Simulation summary

We ran optB88-vdW//rev-vdW-DF2 on the reaction SiHCl2(a) → SiCl2(a) + H(a) on δ-Ni2Si(100), Ni termination, b < a < c axis convention (remark: not checked against measurements) and found that its reaction energy (each species adsorbed separately) is 0.22 eV.
We ran optB88-vdW//rev-vdW-DF2 on the reaction MoH2Cp2* → MoHCp2* + H* on Si-terminated tetragonal MoSi2(112) (remark: this method puts whole depositions too far uphill) and found that its reaction energy (each species adsorbed separately) is -0.89 eV.
We ran rev-vdW-DF2 on Pt(CH3)(CO)2 dissociation into Pt(CO)2 and CH3 on the Si-terminated (011) surface of PtSi (lattice axes b < a < c) (remark: this method puts whole depositions too far uphill) and found that its reaction energy (each species adsorbed separately) is -1.66 eV.
We ran rev-vdW-DF2 on the reaction between adsorbed Si3H8 and adsorbed F giving adsorbed SiH3SiH2SiH2 and adsorbed HF on Si-terminated C49-TiSi2(021) (indexed with a < c < b) (remark: not checked against measurements; an adsorbate has partly split) and found that its reaction energy (each species adsorbed separately) is 0.74 eV.
When the reaction Ru(tmm)(CO)3 → C7H5O3Ru* + H* (by C-H scission; Ru(tmm)(CO)3 = tricarbonyl(trimethylenemethane)ruthenium) at a full inhibitor layer of ethanethiol (bound by EtSH → C2H5S* + ½ H2; 6.3 per nm²) on clean Ru(0001) (1.57 nm² supercell) is calculated with optB88-vdW//r2SCAN+rVV10 (remark: not checked against measurements; the inhibitors move aside, over an unknown barrier), the reaction energy (from the separated reactants to the adsorbed products) is 1.96 eV.
When the reaction SiCl3N(CH3)2* → SiCl2N(CH3)2* + Cl* on Si-terminated tetragonal WSi2(112) is calculated with r2SCAN+rVV10//rev-vdW-DF2 (remark: not checked against measurements), the reaction energy (each species adsorbed separately) is -1.61 eV.
We ran RPBE//rev-vdW-DF2 on the reaction CH3C(O)O* → CH3CO* + O* on Rh(111) (remark: not checked against measurements) and found that its reaction energy (each species adsorbed separately) is 0.45 eV.
When the ligand transfer F* + GeCl4 → Cl* + GeFCl3, which hands Cl to a top Hf atom (originally bonded to 5 F and 3 O) on fluorinated m-HfO2(-111) with 18.3 F/nm² (1.31 nm² surface cell) is calculated with r2SCAN+rVV10 (remark: not checked against measurements; other bonds change too; the product has a lower form; the starting site has a lower form; the surface is metastable, as it has a lower form), the reaction energy (from the separated reactants to the separated products) is 1.36 eV and the desorption energy of the gaseous product is 1.18 eV.
We ran rev-vdW-DF2 on the H-elimination step cyclo[CH2CH2CH2CH2CH2CH2]* → cyclo[CH2CH2CH2CH2CH2CH]* + H* on an Mo(111) slab (remark: not checked against measurements) and found that its reaction energy (each species adsorbed separately) is -0.30 eV.
When the reaction AsH2* + H* → AsH* + H2(g) (elimination from an adsorbed fragment; the group's H leaves with the other site's H) at neighbouring atoms of two dimers in one row (Ge-AsH2 and Ge-H) on Si(001)-(2×1):H surface, apart from the reacting sites (2.36 nm² surface cell) is calculated with HSE06-D3(BJ)//r2SCAN+rVV10 (remark: not checked against measurements), the reaction energy (to the separated products) is 1.08 eV.
We ran optB88-vdW//rev-vdW-DF2 on the reaction Ti(CH3NCH2)(N(CH3)2)Cl2* → Ti(N(CH3)2)Cl2* + CH3NCH2* on Al-terminated Al3Ti(110) (remark: this method puts whole depositions too far uphill) and found that its reaction energy (each species adsorbed separately) is 0.20 eV.
When O loss from adsorbed CO2 to give CO* and O* on β-Mo2N(001) with Mo/N termination is calculated with optB88-vdW//rev-vdW-DF2 (remark: not checked against measurements), the reaction energy (each species adsorbed separately) is -0.23 eV.
When the reaction O-H* + Hf(NMe2)4 → O-Hf(NMe2)3* + HNMe2 (Hf(NMe2)4 = tetrakis(dimethylamido)hafnium) at a full inhibitor layer of acetylacetone (enol) (bound by Hacac + OH* → C5H7O2* + H2O; 3.1 per nm²) on a-Ta2O5 with a surface OH coverage of 4.7 per nm² (1.27 nm² supercell) is calculated with HSE06-D3(BJ)//r2SCAN+rVV10 (remark: not checked against measurements; one patch of a glass that a learned potential made; the separated products may be too high; the slab has a lower form), the reaction energy (from the separated reactants to the separated products) is -1.66 eV.
When the reaction O-H* + MoCp2H2 → O-MoH2(C5H5)* + CpH (MoCp2H2 = bis(cyclopentadienyl)dihydridomolybdenum) on TiN(111) terminated by a full O overlayer where the next N plane would sit, with one H per three O (0.93 nm² supercell) is calculated with RPBE//r2SCAN+rVV10 (remark: not checked against measurements), the reaction energy (from the separated reactants to the separated products) is 1.20 eV.
When the elementary step Al(CH3CH(CH2)CH3)3Cl* + Ir(CO)3* → Al(CH3CH(CH2)CH3)2Cl* + Ir(CH3CH(CH2)CH3)(CO)3* on the mixed Al/Ir termination of IrAl(110) is calculated with r2SCAN+rVV10//rev-vdW-DF2 (remark: this method puts whole depositions too far uphill; a bond is so stretched that an adsorbate may be little more than its pieces; an adsorbate has partly split), the reaction energy (each species adsorbed separately) is -1.50 eV.
When the reaction SiClN(CH3)2* → SiN(CH3)2* + Cl* on Ru/Si-terminated CsCl-type RuSi(110) is calculated with rev-vdW-DF2 (remark: not checked against measurements), the reaction energy (each species adsorbed separately) is 0.56 eV.
When the reaction HfCp2Me2 → Hf(C5H5)2Me* + Me* (HfCp2Me2 = bis(cyclopentadienyl)dimethylhafnium) at a full inhibitor layer of aniline (bound by aniline → C6H6N* + ½ H2; 2.0 per nm²) on clean W(110) (1.48 nm² supercell) is calculated with optB88-vdW//r2SCAN+rVV10 (remark: not checked against measurements), the reaction energy (from the separated reactants to the adsorbed products) is 0.13 eV.
We ran rev-vdW-DF2 on Ta–ligand bond scission in Ta(CH3CH(CH2)CH3)F4* giving TaF4* + CH3CH(CH2)CH3* over Al-terminated Al3Ta(110) (remark: this method puts whole depositions too far uphill) and found that its reaction energy (each species adsorbed separately) is -0.17 eV.
We ran rev-vdW-DF2 on the reaction Hf(N(CH3)2)(NH)* → Hf(N(CH3)2)* + NH* on Hf/N-terminated HfN(100) (remark: this method puts whole depositions too far uphill; the program warned about an electronic state) and found that its reaction energy (each species adsorbed separately) is 2.32 eV.
We ran optB88-vdW//rev-vdW-DF2 on the reaction Hacac* → acac* + H* on Co/Si-terminated CoSi(100) (Hacac: acetylacetone (enol), acac: acetylacetonate) (remark: not checked against measurements) and found that its reaction energy (each species adsorbed separately) is -0.30 eV.
We ran optB88-vdW//rev-vdW-DF2 on the H-transfer step N2H4(ad) + hfac(ad) → NH2NH(ad) + hfacH(ad) on the (211) facet of Ir (Hhfac: hexafluoroacetylacetone (enol), hfac: hexafluoroacetylacetonate) (remark: not checked against measurements) and found that its reaction energy (each species adsorbed separately) is -0.09 eV.
We ran rev-vdW-DF2//r2SCAN+rVV10 on the etch step *ReCl2 + *Cl → ReCl3(g) (the Re is an adatom, and takes Cl from the terrace) on Re(0001) bearing 5.7 terrace Cl per nm² (1.05 nm² surface cell) (remark: not checked against measurements; the open-shell product is less sure) and found that its reaction energy (to the separated products) is 5.50 eV, its desorption energy of the gaseous product is 4.88 eV and its desorption energy of the gaseous product (from its lowest adsorbed form found) is 5.12 eV.
When dissociation of adsorbed CCN into adsorbed C2 and an adsorbed N atom on Si-terminated IrSi(011) (axes b < a < c) is calculated with r2SCAN+rVV10//rev-vdW-DF2 (remark: not checked against measurements), the reaction energy (each species adsorbed separately) is 1.47 eV.
We ran optB88-vdW//r2SCAN+rVV10 on the reaction MoCl5 → MoCl4* + Cl* on a-SiO2 with a surface OH coverage of 4.1 per nm² (1.45 nm² supercell) (remark: not checked against measurements; one patch of a glass that a learned potential made; the slab has a lower form) and found that its reaction energy (from the separated reactants to the adsorbed products) is -1.12 eV.